Calculated properties

- monoclinic HfO$_{2}$ (P2$_{1}$/c), Ag$_\text{i}$ center, net spin 0 μB at charge +3 and 1 μB at charge +2: DD-r²SCAN (remark: such values missed their lab check) PL band width W(0 K) for electron capture by the +3 state 0.62 eV
- a-InGaZnO$_{4}$, O atom (neighbours Ga at 1.93 Å (which has 5 O), In at 2.16 Å (6 O), In at 2.20 Å (6 O)), defect-free, quenched sample 4, 1 eV broadening, energy scale calibrated to ZnO's measured peak: r²SCAN with a full core hole (remark: such values missed their lab check; a learned potential made the glass) O K-edge absorption threshold (taken at a cross-section of 0.25 Mb) 531.56 eV, O K-edge XAS centroid (528–548 eV) 538.43 eV, O K-edge XAS peak position (1st of 3 peaks) 533.0 eV, O K-edge XAS peak position (peak 2 of 3) 537.0 eV, O K-edge XANES peak position (peak 3 of 3) 539.4 eV